Calculated properties

Within r2SCAN+rVV10//rev-vdW-DF2, the bond scission of adsorbed HCHO that gives HCO* and H* on ruthenium (0001) (remark: not checked against measurements) is found to have a reaction energy for separately adsorbed reactants and products of -0.50 eV. The etch step (*Ge)(*GeH)(*Si)Si(OH) + HBr(g) → (*Ge)(*GeH)SiBr(OH) + *SiH (HBr breaking the Si-Si back bond) on Si<sub>0.5</sub>Ge<sub>0.5</sub>(100) surface with OH on the Si atom and H on the Ge atom of every dimer, on alternating sides of the dimer row (at the Si that starts bonded to O at 1.66, Si at 2.36, Ge at 2.40 and Ge at 2.47 Å, whose 2.36 Å bond breaks, 1.22 nm² cell) was studied in RPBE//r2SCAN+rVV10 (remark: not checked against measurements; one random arrangement of the alloy; other bonds change too), where its product energy relative to the separated reactants equals -0.11 eV. the reaction MoO(OH)F2* → MoOF2* + OH* on Mo(110) was studied in r2SCAN+rVV10//rev-vdW-DF2 (remark: this method puts whole depositions too far uphill), where its reaction energy for separately adsorbed reactants and products equals -0.32 eV. The reaction PH2* → PH* + H* (decomposition of an adsorbed fragment; the group's H moves to a surface C atom that is two bonds from its site) at two neighbouring top atoms (C-PH2 and bare C) on otherwise H-covered 4H-SiC(000-1) (0.98 nm² cell) was studied in HSE06-D3(BJ)//r2SCAN+rVV10 (remark: not checked against measurements), where its reaction energy (negative = exothermic) equals -0.99 eV.